DFT results

bare (001)-oriented monoclinic WO3 surface, ordered monolayer of the phosphonic acid C6H6F9O3P (R-PO(OH)2 → RPO3H* + H*, R = 1H,1H,2H,2H-perfluorohexyl, H* on a surface anion), areal density 1.84 nm⁻², 1-molecule supercell by BEEF-vdW on rev-vdW-DF2 geometries (remark: not checked against measurements; protons moved, so the layer isn't quite the equation's product) -> reaction energy per molecule relative to the uncoated surface and gas-phase molecules (negative = favorable) -1.95 eV
bare (-111)-oriented monoclinic ZrO2 surface, ordered monolayer of the thiol C12H23F3S (R-SH → RS* + H*, R = 12,12,12-trifluorododecyl, H* on a surface anion), areal density 4.51 nm⁻², 2-molecule supercell by rev-vdW-DF2 (remark: not checked against measurements; protons moved, so the layer isn't quite the equation's product) -> reaction energy per molecule relative to the uncoated surface and gas-phase molecules (negative = favorable) -1.79 eV, energy change per unit area on reaction of the gas with the uncoated surface (negative if energy is released) -8.1 eV/nm²
(111) face of bare rhodium, ordered monolayer of the alcohol C10H5F17O (R-OH → RO* + ½ H2, R = 1H,1H,2H,2H-perfluorodecyl), areal density 2.3 nm⁻², 1-molecule supercell by r²SCAN+rVV10 on rev-vdW-DF2 geometries (remark: not checked against measurements) -> reaction energy per molecule relative to the uncoated surface and gas-phase molecules (negative = favorable) -1.18 eV, bare-substrate work function 5.24 eV
(111) face of bare nickel, ordered monolayer of the phosphonic acid C18H39O3P (R-PO(OH)2 → RPO3H* + ½ H2, R = octadecyl), areal density 3.21 nm⁻², 1-molecule supercell by rev-vdW-DF2 (remark: not checked against measurements) -> reaction energy per molecule relative to the uncoated surface and gas-phase molecules (negative = favorable) -2.90 eV, energy change per unit area on reaction of the gas with the uncoated surface (negative if energy is released) -9.3 eV/nm², bare-substrate work function 5.39 eV